DFT results

- InGaAsSb(010) (space group Cm), d_slab = 4.3 Å: r2SCAN valence band maximum below the vacuum level 5.22 eV
- SrSn5Te6 (space group C2/m), Al dopant on a Sn site (Al_Sn) (site 3 of 3), 1 out of 15: r2SCAN (remark: doubtful) ΔE_sub 0.50 eV
- MoSn3S4Te4 (space group Cm): LDA average DOS within approximately ±0.4 eV of the Fermi level 0.514 states/eV per atom
- ScZrN (space group P3m1), C dopant on a N site (C_N), 1 out of 9: OFR2 average DOS within approximately ±0.4 eV of the Fermi level 0.742 states/eV per atom
- Sc3GaO (space group P63/mmc), neutral Sc-site vacancy (V_Sc), 30-atom supercell, referenced to the pure elements: r²SCAN+rVV10 E_f 1.21 eV
- Cd4HgS2Se3 (space group Cm): B1WC calculated E_gap 0.92 eV
- Ca2MnI6, S dopant on an I site (S_I) in a sheet, 1 out of 24: vdW-DF-C09 net magnetic moment of the simulation cell (spin only) 19 Bohr magnetons, highest spin magnetic moment among all atomic sites 4.607 Bohr magnetons
- Ta9MoNb2C6 (space group P3m1), middle impurity pair: r2SCAN (remark: doubtful: the reference from which the result counts may be unsound) pairwise interaction energy ΔE_int (positive = repulsive) -0.095 eV
- K3YB2O6 (space group Pnnm), Cl dopant on an O site (Cl_O) (site 2 of 2), 1 out of 24: TASK calculated largest Eg near the Fermi energy 4.939 eV, calculated energy gap between occupied and unoccupied states 0.540 eV
- CaIrAu (space group Imma): PET-OMat-S (machine-learned potential) G_Hill 47.75 GPa, Young's modulus E in the Hill approximation 125.7 GPa, ν_VRH 0.316, speed of sound (longitudinal, polycrystalline) 3.826 km/s, transverse wave speed cT in a polycrystalline solid 1.985 km/s, ΘD (elastic) 245.3 K
- HNiOF (space group R3m), Pd dopant on a Ni site (Pd_Ni), 1 out of 7: PBEsol+SOC highest spin magnetic moment among all atomic sites 1.591 Bohr magnetons, maximum on-site orbital magnetic moment (absolute value) 0.239 Bohr magnetons
- SrLaCuTe3 (space group P-1): PBEsol calculated largest Eg near the Fermi energy 0.370 eV, calculated energy gap between occupied and unoccupied states 0.370 eV